Computed values

Task: estimate the binary-encounter-Bethe (BEB) theory on G0W0 levels//ωB97X-D3(BJ) result for gaseous Ti(SH)2 (name: bis(sulfanyl)titanium) (remark: not checked against measurements).
Answer: total electron ionization cross section at 8 eV 0.00460 Å², total electron ionization cross section at 10 eV 0.280 Å², total electron ionization cross section at 12 eV 1.64 Å², total electron ionization cross section at 15 eV 3.89 Å², total electron ionization cross section at 20 eV 7.07 Å² and total electron ionization cross section at 30 eV 10.8 Å²

Q: What does rev-vdW-DF2 give for SiHCl3 adsorbed on Si-terminated CoSi2(111) precovered with 16.1 Si per nm² (1.12 nm² cell) (remark: this method missed its lab check on clean surfaces)?
A: The energy of adsorption (negative = exothermic) is -0.36 eV and the change in E_ads with respect to the pristine surface (positive = less strongly bound) is 0.03 eV.

Task: estimate the r²SCAN with semicore states result for an O atom (bonded to 2 Ga and 1 Zn at 1.84 to 2.07 Å) in amorphous Ga-Zn oxide (Ga:Zn = 1:1) (defect-free, quenched sample 4) (remark: such values missed their lab check; a learned potential made the glass).
Answer: ¹⁷O QCC (C_Q) 5.76 MHz

Q: What does r²SCAN on HSE06 geometries give for Hf on Ga's site next to a vacancy of Ga in beta-Ga2O3 [C2/m] (charge -1, spin 1/2, on the Ga site with 4 O at a mean 1.84 Å and the Ga site with 4 O at a mean 1.84 Å, about Cs symmetry, nucleus: Hf with 6 O at 2.04 to 2.08 Å, part of the defect, 3.74 Å from the atom with the most spin) (remark: this charge is never the stable one)?
A: The ∫(ρ↑ − ρ↓) dV over the atom's Voronoi cell is 0.000 electrons.

Q: What does LAK on r²SCAN geometries give for an O atom (bonded to 2 In and 2 Zn; 2.66 Å from the defect) at interstitial H (charge +1; as a hydroxyl; nearest metals Zn at 2.5 Å, Zn at 2.5 Å, In at 2.7 Å, In at 3.0 Å and In at 3.0 Å) in amorphous In-Zn oxide (In:Zn = 1:1) (remark: such values missed their lab check; a learned potential made the glass)?
A: The ¹⁷O QCC (C_Q) is -2.33 MHz.

Task: estimate the PBEsol on rescaled r²SCAN geometries result for a free-standing wire, 0.47 nm across and running along [2-1-10], of Ti (titanium) [No. 194] (3 atoms per unit cell).
Answer: Fermi-level DOS per atom 2.35 states/(eV atom)

Q: What does RPBE give for Ni3Si (trinickel silicide) [No. 221] (L1_2 phase, under uniaxial tensile stress along [100]) (remark: past the first instability in r2SCAN)?
A: The true stress at 35% elongation is 35.0 GPa and the true stress at 37.5% elongation is 34.1 GPa.

Q: What does HSE06 on r²SCAN geometries give for an O atom (bonded to 1 In and 2 Ga; 3.75 Å from the defect) at an O vacancy with one H 3.5 Å away (charge -1; as H on metal; the missing O was bonded to 3 In and 1 Ga; the metals nearest to the vacant site are In at 1.6 Å, In at 1.8 Å, In at 2.2 Å, Zn at 3.5 Å and Ga at 3.6 Å) in InGaZnO4 in the amorphous phase (remark: such values missed their lab check; a learned potential made the glass; metals trap two of the electrons, and in HSE06 such forms are almost never as stable as charge +1)?
A: The ¹⁷O QCC (C_Q) is 5.68 MHz.

Task: estimate the PBEsol on HSE06 geometries result for Mg on Al's site next to interstitial H in θ-Al2O3 [C2/m] (charge +1, spin 1/2, on the Al site with 6 O at a mean 1.93 Å, about C1 symmetry, nucleus: O with 2 Al at 1.83 to 1.98 Å and 1 Mg at 2.11 Å, with the most spin) (remark: HSE06, which gave the structure, may spread the hole too far).
Answer: ¹⁷O isotropic hyperfine coupling constant -18.4 MHz, electron–nuclear dipolar coupling constant T for ¹⁷O (A∥ = A_iso + 2T) -66.4 MHz, C_Q(¹⁷O) -6.15 MHz and ∫(ρ↑ − ρ↓) dV over the atom's Voronoi cell 0.448 electrons

Task: estimate the one-shot HSE06 on r²SCAN+rVV10 orbitals and geometries result for a substrate-free alpha-Al2O3 film (R-3c corundum) with (0001) orientation and 7 layers of cations (hkl in the 4.8 × 4.8 × 13.0 Å setting, 2×2 supercell, unpassivated, 2 Mg-substituted Al sites and 1 O vacancy per 78 Å² cell, dopants in the first cation layer from the surface) (remark: the same calculation in r2SCAN+rVV10 missed its lab check).
Answer: magnesium segregation energy relative to the mid-slab position, negative values favorable -0.454 eV per Mg

Q: What does rev-vdW-DF2 give for the band of the S-H stretch of weakly hydrogen-bonded SH2 bonded to Zn (the highest in wavenumber of 3 such; one mode per cell) at the reacting site before the step S-H* + SiMe3(NMe2) → S-SiMe3* + HNMe2 on zinc-blende ZnS(110), with one H2S for each top Zn, a third of them split into SH and H (1.2 nm² cell) (remark: not checked against measurements)?
A: The I_IR per cell (E ⊥ surface) is 16 km/mol.

Q: What does r²SCAN+rVV10 give for a shorted capacitor of polar (Pca21) HfO2 (111) between Ag(111) electrodes (6 cation planes thick, fcc Ag strained to fit the film, abrupt single-domain model, polarization counted from cubic fluorite, at the interface that the polarization points toward) (remark: not checked against measurements; the electrode is strained by up to 7.0%; an electrode reconstructed)?
A: The vertical distance between the outermost film cations and the electrode's surface plane is 3.36 Å, the first-layer buckling of the electrode is 1.89 Å, the Q_Bader/A of the electrode's nearer half is -0.62 e/nm², the mean Bader charge on the outermost oxygen atoms of the film is -1.31 e and the greatest out-of-plane protrusion of the film's O atoms past its interfacial cation layer is 0.87 Å.

Task: estimate the r²SCAN+rVV10 result for a single Ir adatom on the V(110) surface (remark: this method missed its lab check on metal adatoms; the slab's magnetism may be an artefact).
Answer: ΔE_ads from the free atom (negative = exothermic) -7.937 eV

Task: estimate the r2SCAN result for Ir diffusing interstitially in NbSi2 (niobium disilicide) [No. 180] (remark: not checked against measurements).
Answer: diffusion barrier along [100] 1.93 eV, E_m (3D) 2.26 eV and solution energy at the highest saddle point, relative to bulk Ir 4.08 eV

Q: What does r²SCAN on HSE06 geometries give for an yttrium–oxygen divacancy (VY–VO) in cubic yttrium sesquioxide [No. 206] (charge 0, spin 1/2, on the Y site with 6 O at a mean 2.28 Å, about C1 symmetry, nucleus: Y with 6 O at 2.12 to 2.39 Å, 2.39 Å from the atom with the most spin) (remark: this charge is never the stable one; the isotropic part lacks core polarization)?
A: The isotropic hyperfine constant a of yttrium-89 is 5.72 MHz and the anisotropic ⁸⁹Y hyperfine parameter b (A∥ = a + 2b) is 0.29 MHz.

Task: estimate the r²SCAN+rVV10 result for a top Al atom (originally bonded to 6 F) carrying 1 THF on sixfold-coordinated site on the α-AlF3 (01-12) surface (surface area of 1.92 nm² per cell) (remark: a state may be metastable).
Answer: Bader charge q of the aluminum atom 2.65 e, net Bader charge of all ligands 0.06 e, outward relaxation of the Al atom -0.06 Å, smallest bond length linking the aluminum atom to the surface 1.76 Å and number of remaining Al–surface bonds 5